Simulation summary

At the r2SCAN meta-GGA level, Sc3Te [Cmcm] shows a bulk elastic modulus of 69 GPa.
At the r²SCAN+rVV10 level, Sc5O2 [C2/m] shows a bulk elastic modulus of 95 GPa.
According to r2SCAN meta-GGA, TaNi7 [P-6m2] has a bulk elastic modulus of 228 GPa.
At the r²SCAN+rVV10 level, La3Ni6Zn5 [Immm] shows a bulk elastic modulus of 96 GPa.
At the r2SCAN meta-GGA level, Mg2ZrRh3 [P-3m1] shows a bulk elastic modulus of 148 GPa.
At the r2SCAN meta-GGA level, SmFe2Al [Pmma] shows a bulk elastic modulus of 86 GPa.
According to r2SCAN meta-GGA, Nb18Ga11Bi [C2] has a bulk elastic modulus of 174 GPa.
At the r2SCAN meta-GGA level, Hf2Ni3Si [P63/mmc] shows a bulk elastic modulus of 192 GPa.
At the r²SCAN+rVV10 level, Ge2Te3 [C2/m] shows a bulk elastic modulus of 12 GPa.
According to r2SCAN meta-GGA, Sr2TaN3 [C2/c] has a bulk elastic modulus of 76 GPa.
According to r2SCAN meta-GGA, V5Ge3C [P6_3/mcm] has a bulk elastic modulus of 139 GPa.
According to r2SCAN meta-GGA, Al2GeO5 [Cmcm] has a bulk elastic modulus of 217 GPa.
At the r²SCAN+rVV10 level, Ti6ON2 [Pnnm] shows a bulk elastic modulus of 209 GPa.
At the r2SCAN meta-GGA level, Pd3Ag5 [R-3m] shows a bulk elastic modulus of 132 GPa.
At the r²SCAN+rVV10 level, Sr8Sb5Cl [I-4] shows a bulk elastic modulus of 34 GPa.
At the r²SCAN+D4 level, LiC5O4NH8 [P1] shows a bulk elastic modulus of 34 GPa.